Computed values

1. trigonal Ni₃CuAl₂ (space group P3m1): DFT-r2SCAN a 2.635 Å, c 11.78 Å, density 6.879 g cm⁻³, mean nearest-neighbour (NN) spacing 2.451 Å
2. monoclinic manganese metagermanate (MnGeO₃) (space group C2/c), FM state: B1WC calculated band gap Eg 1.76 eV
3. rhombohedral krypton (Kr) (space group R3̄m): r2SCAN+D3(BJ) energy with respect to the hexagonal close-packed structure 0.00 meV per atom
4. V3C2 (space group Cmcm): DFT-PBEsol Debye temperature from elastic constants 840.6 K